First-principles data

## rhombohedral MnCdSn2O6 [R3, #146]
MACE-MPA-0 (machine-learned potential) results
remark: without LO-TO splitting
maximum zone-center phonon frequency (no LO-TO splitting): 578 cm-1

## monoclinic Ba3Pb3V4S16 [C2/m, #12]
PET-OMat-S (machine-learned potential) results
remark: without LO-TO splitting
maximum zone-center phonon frequency (no LO-TO splitting): 513 cm-1